DFT results

Calculations on SnReSe4 (P-6m2) with rev-vdW-DF2 yield a volume of 22.9 Å³ per atom.
With PBE+D3(BJ), we obtain for InGa3TeSe3 (P3m1) (-1.5% biaxial strain in the (0001) plane) a volume of 26.5 Å³ per atom.